formula  symmetry  theory  hole effective mass mh* harmonically averaged over directions [m_0]
GaAlN2  P3m1  DFT (PBE)  0.707